DFT results

a-InGaZnO₄ (cooling rate 270 K/ps), Zn atom (bonded to 4 O; to 5 O without the defect; 3.49 Å from the defect) at interstitial H (charge -1; as a hydroxyl; nearest metals Ga at 2.4 Å, In at 2.6 Å, In at 2.6 Å, Zn at 3.0 Å and Ga at 3.2 Å) by r²SCAN (remark: not checked against measurements; a learned potential made the glass; it may ionize in a larger cell; metals trap two of the electrons, and in HSE06 such forms are almost never as stable as charge +1; includes a lasting rearrangement of the glass; without the cell's charged background, about 0.2 eV higher per unit of positive charge; with the core hole its sign may differ) → Zn 1s BE shift (initial state only) vs. mean Zn BE of the defect-free film 0.35 eV, initial-state Zn 1s core-level shift (CLS) from the same atom's binding energy in the pristine structure 0.23 eV
amorphous Ga-Zn oxide (Ga:Zn = 1:1), Zn atom (neighbours O at 1.99, 2.05, 2.06 and 2.21 Å; H at 1.72 Å; nearest metal Zn at 2.91 Å; 1.72 Å from the defect) at interstitial H (charge -1; as H on metal; nearest metals Zn at 1.7 Å, Zn at 1.8 Å, Ga at 2.5 Å, Zn at 3.1 Å and Ga at 3.3 Å) by r²SCAN (remark: not checked against measurements; a learned potential made the glass; usually not the lowest form at this charge; without the cell's charged background, about 0.2 eV higher per unit of positive charge; with the core hole its sign may differ) → Zn 1s BE shift (initial state only) vs. mean Zn BE of the defect-free film -0.27 eV, initial-state Zn 1s core-level shift (CLS) from the same atom's binding energy in the pristine structure -0.08 eV
amorphous Ga-Zn-O with Ga:Zn = 1:5, Zn atom (bonded to 4 O; 3.85 Å from the defect) at an O vacancy (charge 0; the missing O was bonded to 1 Ga and 2 Zn; nearest metals Ga at 1.6 Å, Zn at 1.6 Å, Zn at 1.7 Å, Zn at 3.2 Å and Ga at 3.3 Å) by r²SCAN (remark: not checked against measurements; a learned potential made the glass; with the core hole its sign may differ) → Zn 1s BE shift (initial state only) vs. mean Zn BE of the defect-free film -0.09 eV, initial-state Zn 1s core-level shift (CLS) from the same atom's binding energy in the pristine structure -0.07 eV
amorphous phase of In-Ga-Zn-O with 2:1:2 cation stoichiometry, Zn atom (bonded to 4 O; 3.65 Å from the defect) at an O vacancy holding one H (charge +1; as H on metal; the missing O was bonded to 2 Ga and 1 Zn; nearest metals Ga at 1.8 Å, Zn at 2.1 Å, Ga at 2.3 Å, Zn at 2.9 Å and In at 3.2 Å) by r²SCAN (remark: not checked against measurements; a learned potential made the glass; without the cell's charged background, about 0.2 eV higher per unit of positive charge; with the core hole its sign may differ) → Zn 1s BE shift (initial state only) vs. mean Zn BE of the defect-free film -0.02 eV, initial-state Zn 1s core-level shift (CLS) from the same atom's binding energy in the pristine structure -0.13 eV
amorphous phase of In-Ga-Zn-O with 4:2:3 cation stoichiometry, Zn atom (bonded to 4 O; 3.24 Å from the defect) at interstitial H (charge -1; as a hydroxyl; nearest metals Zn at 2.5 Å, Zn at 2.5 Å, In at 2.6 Å, In at 2.9 Å and In at 3.0 Å) by r²SCAN (remark: not checked against measurements; a learned potential made the glass; it may ionize in a larger cell; metals trap two of the electrons, and in HSE06 such forms are almost never as stable as charge +1; without the cell's charged background, about 0.2 eV higher per unit of positive charge; with the core hole its sign may differ) → Zn 1s BE shift (initial state only) vs. mean Zn BE of the defect-free film -0.23 eV, initial-state Zn 1s core-level shift (CLS) from the same atom's binding energy in the pristine structure 0.24 eV
amorphous phase of In-Ga-Zn-O with 5:1:3 cation stoichiometry, Zn atom (bonded to 5 O; 2.62 Å from the defect) at interstitial H (charge -1; as a hydroxyl; nearest metals Zn at 2.3 Å, Zn at 2.6 Å, Zn at 2.6 Å, In at 2.7 Å and Ga at 3.0 Å) by r²SCAN (remark: not checked against measurements; a learned potential made the glass; it may ionize in a larger cell; metals trap two of the electrons, and in HSE06 such forms are almost never as stable as charge +1; without the cell's charged background, about 0.2 eV higher per unit of positive charge; with the core hole its sign may differ) → Zn 1s BE shift (initial state only) vs. mean Zn BE of the defect-free film 0.01 eV, initial-state Zn 1s core-level shift (CLS) from the same atom's binding energy in the pristine structure -0.02 eV
amorphous Ga-Zn oxide (Ga:Zn = 1:2), Zn atom (bonded to 3 O and 1 H; to 4 O without the defect; 1.76 Å from the defect) at interstitial H (charge -1; as H on metal; nearest metals Zn at 1.6 Å, Zn at 1.8 Å, Zn at 2.8 Å, Zn at 3.2 Å and Ga at 3.3 Å) by r²SCAN (remark: not checked against measurements; a learned potential made the glass; usually not the lowest form at this charge; includes a lasting rearrangement of the glass; without the cell's charged background, about 0.2 eV higher per unit of positive charge; with the core hole its sign may differ) → Zn 1s BE shift (initial state only) vs. mean Zn BE of the defect-free film 0.05 eV, initial-state Zn 1s core-level shift (CLS) from the same atom's binding energy in the pristine structure 0.19 eV
amorphous phase of In-Ga-Zn-O with 3:1:2 cation stoichiometry, Zn atom (neighbours O at 2.05, 2.11, 2.18, 2.23 and 2.26 Å; H at 1.80 Å; nearest metal Zn at 2.86 Å; 1.77 Å from the defect) at an O vacancy holding one H (charge +1; as H on metal; the missing O was bonded to 2 In and 2 Zn; nearest metals Zn at 1.8 Å, In at 2.1 Å, In at 2.5 Å, Zn at 2.6 Å and In at 3.1 Å) by r²SCAN (remark: not checked against measurements; a learned potential made the glass; without the cell's charged background, about 0.2 eV higher per unit of positive charge; with the core hole its sign may differ) → Zn 1s BE shift (initial state only) vs. mean Zn BE of the defect-free film 0.51 eV, initial-state Zn 1s core-level shift (CLS) from the same atom's binding energy in the pristine structure 0.36 eV
amorphous In-Ga-Zn oxide (In:Ga:Zn = 5:1:6), Zn atom (bonded to 4 O; 3.29 Å from the defect) at an O vacancy holding two H (charge 0; as two H on metals; the missing O was bonded to 1 In and 3 Zn; nearest metals Zn at 1.9 Å, Zn at 1.9 Å, In at 2.1 Å, Zn at 2.2 Å and In at 3.6 Å) by r²SCAN (remark: not checked against measurements; a learned potential made the glass; with the core hole its sign may differ) → Zn 1s BE shift (initial state only) vs. mean Zn BE of the defect-free film 0.06 eV, initial-state Zn 1s core-level shift (CLS) from the same atom's binding energy in the pristine structure 0.06 eV
amorphous phase of In-Ga-Zn-O with 1:1:4 cation stoichiometry, Zn atom (bonded to 3 O and 1 H; to 4 O without the defect; 1.67 Å from the defect) at an O vacancy holding one H (charge -1; as H on metal; the missing O was bonded to 1 Ga and 2 Zn; nearest metals Zn at 1.6 Å, Zn at 1.7 Å, Zn at 2.1 Å, Zn at 2.2 Å and Zn at 3.3 Å) by r²SCAN (remark: not checked against measurements; a learned potential made the glass; it may ionize in a larger cell; metals trap two of the electrons, and in HSE06 such forms are almost never as stable as charge +1; includes a lasting rearrangement of the glass; without the cell's charged background, about 0.2 eV higher per unit of positive charge; with the core hole its sign may differ) → Zn 1s BE shift (initial state only) vs. mean Zn BE of the defect-free film 0.97 eV, initial-state Zn 1s core-level shift (CLS) from the same atom's binding energy in the pristine structure 1.15 eV
amorphous phase of In-Ga-Zn-O with 2:1:1 cation stoichiometry, Zn atom (bonded to 4 O; 2.55 Å from the defect) at an O vacancy (charge +2; the missing O was bonded to 3 In and 1 Zn; nearest metals In at 2.1 Å, In at 2.4 Å, Zn at 2.5 Å, In at 2.8 Å and Zn at 3.1 Å) by r²SCAN (remark: not checked against measurements; a learned potential made the glass; includes a lasting rearrangement of the glass; without the cell's charged background, about 0.2 eV higher per unit of positive charge; with the core hole its sign may differ) → Zn 1s BE shift (initial state only) vs. mean Zn BE of the defect-free film -0.43 eV, initial-state Zn 1s core-level shift (CLS) from the same atom's binding energy in the pristine structure 0.03 eV
amorphous In-Zn-O with In:Zn = 1:3, Zn atom (bonded to 4 O; 3.59 Å from the defect) at interstitial H (charge +1; as a hydroxyl; nearest metals Zn at 2.5 Å, Zn at 2.5 Å, Zn at 2.6 Å, Zn at 2.6 Å and Zn at 2.6 Å) by r²SCAN (remark: not checked against measurements; a learned potential made the glass; includes a lasting rearrangement of the glass; without the cell's charged background, about 0.2 eV higher per unit of positive charge; with the core hole its sign may differ) → Zn 1s BE shift (initial state only) vs. mean Zn BE of the defect-free film -0.08 eV, initial-state Zn 1s core-level shift (CLS) from the same atom's binding energy in the pristine structure 0.06 eV
amorphous phase of In-Ga-Zn-O with 10:1:1 cation stoichiometry, Zn atom (bonded to 4 O; 2.74 Å from the defect) at an O vacancy (charge +2; the missing O was bonded to 3 In and 1 Zn; nearest metals In at 2.5 Å, In at 2.5 Å, In at 2.6 Å, Zn at 2.7 Å and In at 3.3 Å) by r²SCAN (remark: not checked against measurements; a learned potential made the glass; without the cell's charged background, about 0.2 eV higher per unit of positive charge; with the core hole its sign may differ) → Zn 1s BE shift (initial state only) vs. mean Zn BE of the defect-free film 0.25 eV, initial-state Zn 1s core-level shift (CLS) from the same atom's binding energy in the pristine structure 0.00 eV
amorphous In-Ga-Zn oxide (In:Ga:Zn = 1:1:2), Zn atom (bonded to 4 O; 2.86 Å from the defect) at interstitial H (charge -1; as H on metal; nearest metals Zn at 1.8 Å, In at 1.9 Å, Zn at 2.9 Å, Ga at 3.0 Å and Zn at 3.2 Å) by r²SCAN (remark: not checked against measurements; a learned potential made the glass; usually not the lowest form at this charge; without the cell's charged background, about 0.2 eV higher per unit of positive charge; with the core hole its sign may differ) → Zn 1s BE shift (initial state only) vs. mean Zn BE of the defect-free film 0.17 eV, initial-state Zn 1s core-level shift (CLS) from the same atom's binding energy in the pristine structure -0.04 eV
amorphous In-Ga-Zn oxide (In:Ga:Zn = 1:3:6), Zn atom (bonded to 4 O; 3.80 Å from the defect) at an O vacancy holding one H (charge +1; as H on metal; the missing O was bonded to 1 In and 2 Zn; nearest metals Zn at 1.9 Å, In at 2.1 Å, Zn at 2.4 Å, Zn at 3.0 Å and Zn at 3.0 Å) by r²SCAN (remark: not checked against measurements; a learned potential made the glass; without the cell's charged background, about 0.2 eV higher per unit of positive charge; with the core hole its sign may differ) → Zn 1s BE shift (initial state only) vs. mean Zn BE of the defect-free film -0.03 eV, initial-state Zn 1s core-level shift (CLS) from the same atom's binding energy in the pristine structure 0.10 eV
amorphous In-Zn-O with In:Zn = 1:5, Zn atom (bonded to 4 O; 3.53 Å from the defect) at interstitial H (charge +1; as a hydroxyl; nearest metals Zn at 2.4 Å, In at 2.8 Å, Zn at 2.8 Å, Zn at 2.8 Å and In at 2.9 Å) by r²SCAN (remark: not checked against measurements; a learned potential made the glass; includes a lasting rearrangement of the glass; without the cell's charged background, about 0.2 eV higher per unit of positive charge; with the core hole its sign may differ) → Zn 1s BE shift (initial state only) vs. mean Zn BE of the defect-free film 0.28 eV, initial-state Zn 1s core-level shift (CLS) from the same atom's binding energy in the pristine structure -0.01 eV